[r²SCAN] rubidium tin lead arsenide Rb₄SnPbAs₄ (I222): cell volume per atom = 37.7 Å³ per atom
[HSE06] vanadium pentoxide (P1̄), external pressure of 6 GPa: calculated VBM–CBM gap = 3.15 eV [experiment: V2O5 (Pmmn) at ambient pressure: band gap = 2.34 eV]
[rVV10] Ag4Br2I5Cl (Cm): cell volume per atom = 31.9 Å³ per atom
[LDA] In3AlS6 (R3): calculated minimum direct band gap = 1.062 eV
[MS1] TiCu3 (Pm-3m), on the lattice of TiPd3: calculated VBM–CBM gap = 0.00 eV
[HSE06] Z-phase CrNTa: lowest zone-centre optic mode frequency (negative when imaginary) = 114.1 cm⁻¹
[HSE06] Ga2SSe2 (Imm2): lattice parameter a = 3.847 Å, cell length b = 11.43 Å, cell length c = 5.607 Å, ρ = 4.440 g/cm3, mean nearest-neighbor separation = 2.307 Å, mean nearest-neighbour (NN) distance of gallium for a coordination number of 4 = 2.394 Å
[HSE06] YAlO3 (Pnma), -1.6% biaxial strain in the (001) plane: calculated VBM–CBM gap = 7.20 eV
[r2SCAN+rVV10] Sc3NiZn2 (P4/mmm): cell volume per atom = 17.3 Å³ per atom
[r²SCAN] C₂Hf₃N₂Ti (Pmm2): electron-phonon coupling parameter = 0.371, mean free path le of conduction electrons at 300 K = 9.376 nm
[HSE06] Mg2CdZnSe3S (Amm2): cell volume per atom = 25.2 Å³ per atom
[HSE06] CGe₃HfSi₂Sn (Cm): DOS within ~0.2 eV of EF = 0.077 states/eV per atom
[PBEsol] Ba-La-Cu compound BaLa₂Cu (P4mm): orientation-averaged ρλ product = 15.00 10⁻¹⁶ Ω m², ρ0λ within the basal plane = 14.67 10⁻¹⁶ Ω m², c-axis resistivity scaling figure of merit (ρ0λ) = 15.70 10⁻¹⁶ Ω m², Voigt-Reuss-Hill Poisson ratio ν_VRH = 0.246, longitudinal wave velocity of the polycrystalline aggregate = 2.724 km s⁻¹, transverse acoustic velocity vT in polycrystalline form = 1.580 km s⁻¹
[PET-OMAD-S (machine-learned potential)] silver trifluoride (R3̄c): cell volume per atom = 15.9 Å³ per atom
[r²SCAN] platinum nickel silicide PtNi₂Si₄ (R3̄m), external pressure of 9 GPa: DOS within ~0.2 eV of EF = 0.244 states/eV per atom
[PET-OMat-S (machine-learned potential)] CaReF6 (R-3), -2% biaxial strain in the (11-20) plane: lowest zone-centre optic mode frequency (negative when imaginary) = 51.75 cm⁻¹
[rVV10] PtNiSe4 (P2/m) (remark: without LO-TO splitting): maximum zone-center phonon frequency (no LO-TO splitting) = 237 cm⁻¹
[PBEsol] SrCaTi2O6 (Imm2): relative permittivity εr (electronic contribution, averaged over directions) = 6.223, n_avg (long-wavelength limit, mean over directions) = 2.495
[rVV10] Nb₂PdS₄Se₂ (C2/m), -1% strain applied along the [010] axis: cell volume per atom = 20.8 Å³ per atom
[r²SCAN] chromium aluminum sulfide CrAlS₃ (Cmc2₁): me* = 1.01 m0
[HSE06] CGeSn₆ (P3m1): DOS within ~0.2 eV of EF = 0.222 states/eV per atom
[PBEsol] Sc-Zn-Al compound Sc₂ZnAl₃ (R3̄m): bulk modulus = 92 GPa
[PET-OMat-S (machine-learned potential)] zirconium niobium titanium germanide Zr₃NbTi₄Ge₄ (Amm2): GH = 65.97 GPa, modulus of elasticity (Hill average) = 169.3 GPa, highest Gamma-point phonon wavenumber of the calculated cell = 316.1 cm⁻¹, enthalpy of mixing ΔH_mix from the I4/mmm end members NbTiGe and ZrTiGe = -1.006 meV/atom, Voigt-Reuss-Hill Poisson ratio ν_VRH = 0.283, longitudinal wave velocity of the polycrystalline aggregate = 5.742 km s⁻¹
[HSE06] lutetium titanate (C2/m), -1.5% strain applied along the [001] axis: lowest zone-centre optic mode frequency (negative when imaginary) = 103.9 cm⁻¹
[r²SCAN] Br₄Cl₂Rb₂Zr (C2/m), fixed Rb₂TiCl₂Br₄ cell: lowest zone-centre optic mode frequency (negative when imaginary) = 18.57 cm⁻¹, relative permittivity εr (electronic contribution, averaged over directions) = 3.321, n_avg (long-wavelength limit, mean over directions) = 1.823
[optB86b-vdW] La-Pd-Al compound LaPd₂Al (R3̄m): E_f = -0.87 eV per atom
[PBEsol] Nb-Cu-Ag compound Nb₆Cu₃Ag (Amm2), under biaxial strain of -1.5% in the (010) plane: cell volume per atom = 15.5 Å³ per atom
[PBEsol] Ni-Cu-Zn compound NiCu₂Zn (P4/mmm): ρ(300 K) = 3.8 μΩ cm
[vdW-DF-cx] rubidium gold bromide Rb₂AuBr (Fm3̄m): cell volume per atom = 32.6 Å³ per atom
[HSE06] In₄S₂SeTe₃ (P1), under biaxial strain of +2% in the (010) plane: calculated VBM–CBM gap = 1.91 eV
[HISS] Sr3Ca5As4 (C2), +3.38% shear strain between [010] and [001]: strain-induced change in total energy = 1.112 meV/atom, tangential stress = 0.829 GPa
[r2SCAN+SOC] V-Ga compound VGa (Cmcm), under biaxial strain of +1.5% in the (001) plane: cell volume per atom = 14.1 Å³ per atom